With r²SCAN+rVV10, we obtain for the (0001) surface plane of PdTa3S6 (space group #182) a surface formation energy of 0.6 J m-2.